We ran DFT (r2SCAN) on the (11-1) surface of Ca2InRuO6 (C2/m) and found that its surface energy is 1.27 J/m².
We ran DFT (r2SCAN) on the (20-21) surface of Sc2SbP (P63/mmc) and found that its surface energy is 1.05 J/m².